Calculated properties

When SrZn2O3 in Immm is calculated with r2SCAN, Reuss's bound at 300 K, the Reuss bulk modulus at 300 K by r2SCAN is 124.1 GPa.